Crystal; Space group; Case; Functional; Remark; Result
La3YO6; P3m1; -3% uniaxial strain along [1-100], other dimensions held; revPBE; doubtful; hole effective mass mh* harmonically averaged over directions 2.215 m₀
CdZn3O4; Amm2; on the lattice of MgZn3O4; r²SCAN; -; hole effective mass mh* harmonically averaged over directions 0.437 m₀
orthorhombic NaPBr₄; Cmcm; fixed NaBBr₄ cell; PBE+D3(BJ); doubtful; hole effective mass mh* harmonically averaged over directions 2.357 m₀
LiSiNO; Pca21; -2.4% uniaxial strain along [010]; r2SCAN+D3(BJ)-ATM; -; "hole effective mass mh* harmonically averaged over directions 2.176 m₀; energy relative to the unstrained structure 2.885 meV atom⁻¹; stress along the uniaxial loading direction (positive for tension) -4.110 GPa"
α-GaAsO4; P3121; -1.5% biaxial strain in the (11-20) plane; GGA-PBE; doubtful; hole effective mass mh* harmonically averaged over directions 8.486 m₀
Ba2ZrTiO6; Amm2; -3% biaxial strain in the (001) plane; rev-vdW-DF2; -; hole effective mass mh* harmonically averaged over directions 1.429 m₀
monoclinic ordered Zr₀.₂₅Ti₀.₇₅O₂; P2; uniaxial strain ∥ [001]: +1.6%; r²SCAN; -; "hole effective mass mh* harmonically averaged over directions 2.135 m₀; energy relative to the unstrained structure 2.181 meV atom⁻¹; stress along the uniaxial loading direction (positive for tension) 4.082 GPa"
cubic LiBaTiBiO₆; F4̄3m; under an applied pressure of 12 GPa; PBE+U; doubtful; hole effective mass mh* harmonically averaged over directions 1.286 m₀
orthorhombic LiLa₄CuO₈; Cmmm; -; vdW-DF-cx; -; hole effective mass mh* harmonically averaged over directions 1.803 m₀
rhombohedral PbCdS₂; R3m; -; GGA-PBE; -; hole effective mass mh* harmonically averaged over directions 0.980 m₀
orthorhombic ordered Sn₀.₅Ge₀.₅Se; Pmn2₁; +1.6% (010) biaxial strain; WC; -; hole effective mass mh* harmonically averaged over directions 0.254 m₀
trigonal BeHgZn₂S₄; P3m1; -; GGA-PBE; -; "hole effective mass mh* harmonically averaged over directions 0.575 m₀; shear modulus (VRH average) 29.01 GPa; modulus of elasticity (Hill average) 75.90 GPa; elastic stiffness c11 97.02 GPa; elastic stiffness c12 46.67 GPa"
SnZnSi2O6; C2/c; +1.5% biaxial strain in the (100) plane; GGA-PBEsol; doubtful; hole effective mass mh* harmonically averaged over directions 5.079 m₀
Sn4S7Se; R3m; -; GGA-PBE; doubtful; hole effective mass mh* harmonically averaged over directions 0.999 m₀
monoclinic ordered In₀.₅Al₀.₅P₀.₇₅As₀.₂₅; Pm; -; GGA-PBE; -; hole effective mass mh* harmonically averaged over directions 0.220 m₀
rhombohedral zirconium germanate (ZrGeO₄); R3̄m; -; r²SCAN; doubtful; hole effective mass mh* harmonically averaged over directions 2.533 m₀
tetragonal Rb₂HgF₄; I4/mmm; -; r²SCAN; -; hole effective mass mh* harmonically averaged over directions 0.856 m₀
orthorhombic ordered Hf₀.₂₅Zr₀.₇₅O₂; Pmm2; +3% biaxial (001) strain at constant perpendicular cell length; vdW-DF-cx; doubtful; hole effective mass mh* harmonically averaged over directions 1.401 m₀
GeSiO4; P2; -1% uniaxial strain along [001]; GGA-PBEsol; doubtful; hole effective mass mh* harmonically averaged over directions 4.465 m₀
ScBiSb₂Se₆; -; atomically thin sheet; r²SCAN; -; hole effective mass mh* harmonically averaged over directions 0.950 m₀
SnGeSb4Te8; -; sheet; rev-vdW-DF2; -; hole effective mass mh* harmonically averaged over directions 0.415 m₀
In2GaAlAs4; Pmm2; -; GGA-PBEsol; doubtful: the gap is so narrow that the bands may be inverted; hole effective mass mh* harmonically averaged over directions 0.052 m₀
sillimanite (Al₂SiO₅); Pnma; +1.6% biaxial (100) strain at constant perpendicular cell length; r²SCAN; -; "hole effective mass mh* harmonically averaged over directions 2.456 m₀; energy relative to the unstrained structure 6.907 meV atom⁻¹; average in-plane stress (σxx + σyy)/2 (tensile > 0) 6.911 GPa"
monoclinic ordered Hf₀.₅Ti₀.₅SSe; C2; -; GGA-PBEsol; -; "hole effective mass mh* harmonically averaged over directions 0.899 m₀; shear modulus (VRH average) 7.62 GPa; modulus of elasticity (Hill average) 19.07 GPa; νH 0.251; polycrystalline P-wave velocity 2.252 km s⁻¹"
rhombohedral ordered KTa₀.₅Nb₀.₅O₃; R3m; +1.5% (0001) biaxial strain; RPBE; doubtful; hole effective mass mh* harmonically averaged over directions 1.683 m₀
rhombohedral Sc₂YInO₆; R3; +1.5% (0001) biaxial strain; LDA; -; "hole effective mass mh* harmonically averaged over directions 1.760 m₀; energy relative to the unstrained structure 5.575 meV atom⁻¹; average in-plane stress (σxx + σyy)/2 (tensile > 0) 5.160 GPa"
GaSc7N8; Pmm2; -; GGA-PBEsol; -; hole effective mass mh* harmonically averaged over directions 2.275 m₀
monoclinic aluminum tantalate (AlTaO₄); C2/m; -; GGA-PBE; -; hole effective mass mh* harmonically averaged over directions 2.815 m₀
tetragonal ordered PbZr₀.₅Ti₀.₅O₃; I4mm; -; LAK; -; hole effective mass mh* harmonically averaged over directions 0.588 m₀
ScAlO3; R-3; R3 order with 36% unlike pairs; GGA-PBEsol; doubtful; hole effective mass mh* harmonically averaged over directions 1.450 m₀
tetragonal MgLaLuSe₄; I4mm; -; vdW-DF-C09; -; hole effective mass mh* harmonically averaged over directions 0.602 m₀
HgZnS2; P3m1; -; LDA (VWN); doubtful: the gap is so narrow that the bands may be inverted; hole effective mass mh* harmonically averaged over directions 0.129 m₀